First-principles data

Cr<sub>2</sub>Se<sub>2</sub>S (P-1)
functional: r2SCAN+rVV10
crystallographic density D<sub>x</sub>: 5.20 g/cm3
energy relative to competing phases: 5 meV/atom
cohesive energy: 4.10 eV/atom

AgInSn2As4 (I-4), (103) surface
functional: r2SCAN+rVV10
surface energy: 0.7 J/m^2

WAlO<sub>2</sub>Cl<sub>4</sub> (C2/m)
functional: r2SCAN+U+rVV10
crystallographic density D<sub>x</sub>: 4.27 g/cm3
energy relative to competing phases: 37 meV/atom

Ni<sub>3</sub>Mo<sub>4</sub>Si<sub>5</sub> (Amm2)
functional: r2SCAN
crystallographic density D<sub>x</sub>: 7.87 g/cm3
energy relative to competing phases: 106 meV/atom
cohesive energy: 5.38 eV/atom
Fermi-level density of states: 0.46 per eV per atom